Calculated properties

Within HSE06, Al1 Ca2 F1 O4 Sr1 (I4/mcm, #140) is found to have a theoretical band gap of 6.46 eV.